DFT results

ωB97M-V/SMD//B3LYP-D4 run on the aqueous cleavage of the Ge-H bond of Ge(GeH3)2(SiH3)-H (a cluster model of SiGe) by HF, 3 further explicit waters, etchant at 1 mol/L, direct path with no adduct (remark: this method missed its lab check) finished: electronic energy change on forming the reactant complex from the isolated reactants = -24.8 kJ mol⁻¹, electronic energy of the transition state relative to the separated reactants (Ge-F forms, Ge-H breaks and H transfer) = 107.4 kJ/mol, electronic energy of the post-reactive complex measured from the reactants at infinite separation = -3.9 kJ mol⁻¹
r2SCAN+rVV10 run on bare CoSi2(111), ending in a Si-Co-Si trilayer, C atom (bonded to 2 O and C, and to Si of the surface) of intact adsorbed CF3COOH, coverage 0.91 per nm² (remark: at best metastable, as a reacted form is lower) finished: min. C-O bond distance = 1.36 Å, largest bonded C–O distance = 1.54 Å, interatomic distance between bonded C atoms = 1.53 Å, C–Si(surf) bond length = 2.03 Å, height z (z = 0 at the top heavy atom of the adsorbate-free surface) = 1.4 Å